First-principles data

With HSE06, we obtain for a Zr substitutional on Ta (Zr_{Ta}) in Ta2AlC MAX phase (x_Zr = 6.25%) a density of states within about 0.4 eV of the Fermi level of 0.247 states/eV per atom. Calculations on ZrNi5Al4 in P4/mmm with HSE06 yield a density of states within about 0.4 eV of the Fermi level of 0.408 states/eV per atom. Calculations on a Ti substitutional on Hf (Ti_{Hf}) in HfNbZn2 in P4/mmm, no. 123 (site fraction 1/8) with r2SCAN yield a density of states within about 0.4 eV of the Fermi level of 0.578 states/eV per atom. Calculations on HfMoSi in P-62m with BEEF-vdW yield a density of states within about 0.4 eV of the Fermi level of 0.888 states/eV per atom. Calculations on In3Au2Sb3P2 in C2/m, no. 12 with PBEsol+D3(BJ) yield a density of states within about 0.4 eV of the Fermi level of 0.479 states/eV per atom. With r²SCAN+D3(BJ)-ATM, we obtain for a Bi substitutional on Si (Bi_{Si}) (site 2 of 2) in MoSi7C8 in I-4m2, no. 119 (site fraction 1/14) a density of states within about 0.4 eV of the Fermi level of 0.165 states/eV per atom, a spin polarisation near the Fermi level of 2.63 %, a net spin moment of the cell of 4.218 μB and a largest spin moment on one atom of 1.159 μB. With r2SCAN, we obtain for a neutral vacant Ca site (Va_{Ca}) in CaRuGa2 in R-3m, no. 166 (supercell of 32 atoms) a density of states within about 0.4 eV of the Fermi level of 0.499 states/eV per atom. Calculations on Ni5Pt4 in I4/mmm with PBEsol yield a density of states within about 0.4 eV of the Fermi level of 1.514 states/eV per atom, a spin polarisation near the Fermi level of -40.94 % and a largest spin moment on one atom of 0.758 μB. Calculations on a Sn substitutional on Al (Sn_{Al}) (4-fold site) in Sr3Pd2Al9 in Immm, no. 71 (x_Sn = 3.7%) with HISS (remark: doubtful: the cells may differ in a second way, such as a distortion that only some of them made, so their differences needn't come from the stated change) yield a density of states within about 0.4 eV of the Fermi level of 0.284 states/eV per atom. Calculations on a neutral vacant Ti site (Va_{Ti}) in TiTaGe in P31m, no. 157 (supercell of 27 atoms) with HSE06 yield a density of states within about 0.4 eV of the Fermi level of 0.306 states/eV per atom. With PBEsol, we obtain for Ti5RuAlC3 in R3m, no. 160 a density of states within about 0.4 eV of the Fermi level of 0.465 states/eV per atom. Calculations on a Pd substitutional on Pt (Pd_{Pt}) (10-fold site) in Fe2P-type Pt2Ge (x_Pd = 16.7%) with PBEsol (remark: doubtful) yield a density of states within about 0.4 eV of the Fermi level of 0.266 states/eV per atom.